ordered InP0.6As0.4 (R3m, no. 160) was studied in DFT (PBEsol), where its formation energy equals -0.20 eV/atom.
Within vdW-DF, ordered Cs0.5Li0.5ZnP (P-3m1, no. 164) is found to have a hole mass (harmonic mean over directions) of 0.250 m_e.
Al2BaS4 (I422, no. 97) was studied in DFT (PBEsol), where its volume equals 24.7 Å³/atom.
Ga4In2P3Sb3 (P3m1, no. 156) was studied in PET-OMat-S (machine-learned potential), where its formation energy equals -0.19 eV/atom.
Within DFT (r2SCAN), ordered InP0.8Sb0.2 (I-4, no. 82) is found to have a formation energy of -0.33 eV/atom.
CO3Sr (Imm2, no. 44) was studied in DFT-LDA, where its electron effective mass equals 0.59 m_e.
MnNiPtSc (F-43m, no. 216) was studied in HISS, where its volume equals 15.8 Å³/atom.
Pd3Sc2Y (P4/mmm, no. 123) was studied in PET-OMat-S (machine-learned potential), where its shear modulus (Hill average) equals 32.62 GPa, its Young's modulus (Hill average) equals 88.32 GPa, its elastic constant C11 equals 136.1 GPa, its elastic constant C12 equals 82.21 GPa, its elastic constant C13 equals 81.47 GPa and its elastic constant C33 equals 143.8 GPa.
Within SevenNet-0 (machine-learned potential), Ag2CuPd5 (I4/mmm, no. 139) is found to have a formation energy of -0.03 eV/atom.
ZnAl2O4 spinel (Fd-3m) (-0.75% uniaxial strain along [110]) was studied in WC, where its energy relative to the unstrained cell equals 0.449 meV/atom and its uniaxial stress, positive in tension equals -2.046 GPa.
Within DFT (PBEsol), ordered Cs2PtSTe0.5Se0.5 (Cm, no. 8) (at 6 GPa) (remark: without LO-TO splitting) is found to have a highest zone-center phonon of 346 cm-1.
Within DFT-LDA, FrYTe2 (P63/mmc) is found to have an elastic Debye temperature of 168.0 K.
Cs2I5STa (I4mm, no. 107) was studied in r²SCAN+rVV10+SOC, where its formation energy equals -1.43 eV/atom.
NbIrCu4 (F-43m) was studied in DFT (r2SCAN), where its volume equals 12.6 Å³/atom.
ordered BaMg0.5Cd0.5ZnSe3 (C2/m, no. 12) ((010)-plane biaxial strain: +1.6%, cell clamped out of plane) was studied in DFT (PBEsol), where its calculated smallest direct gap equals 1.923 eV.
Within DFT-LDA, ordered Ta0.5Nb0.5C (Pmmn, no. 59) is found to have a density of states within about 0.2 eV of the Fermi level of 0.333 states/eV per atom.
Within DFT-LDA, Sc2Se3 (P-3m1) (on the lattice of Sc2S3) is found to have a calculated smallest direct gap of 1.520 eV. In the lab, unstrained Sc2Se3 (Fddd) shows a band gap of 2.13 eV.
Within MACE-MPA-0 (machine-learned potential), Ga6InP7 (R3m, no. 160) ((0001) biaxial strain, ε = -2%) is found to have an energy relative to the unstrained cell of 8.753 meV/atom and a mean in-plane stress, positive in tension of -3.293 GPa.
Within DFT (r2SCAN), Fe3Ni2Pt (P3m1, no. 156) is found to have a magnetic moment of 1.75 μB/atom.
Ga2AlAsSb2 (I-4m2) (-2% uniaxial strain along [110]) was studied in DFT (PBEsol), where its density of states within about 0.2 eV of the Fermi level equals 0.364 states/eV per atom, its energy relative to the unstrained cell equals 3.044 meV/atom and its uniaxial stress, positive in tension equals -2.180 GPa.
Al2Ti (P2/m, no. 10) was studied in DFT (PBEsol), where its electron-phonon coupling constant λ equals 0.275 and its electrons' mean free path at 300 K equals 7.578 nm.
CdIn2O6Si (R-3, no. 148) was studied in hybrid DFT (HSE06) (remark: without LO-TO splitting), where its highest zone-center phonon equals 746 cm-1.
Within DFT (r2SCAN), Al2AsIn2N3 (Cmm2, no. 35) is found to have a longest distance from N to its first shell of neighbours of 2.215 Å.
IrNbPb (F-43m, no. 216) was studied in DFT-LDA, where its bulk modulus equals 185 GPa.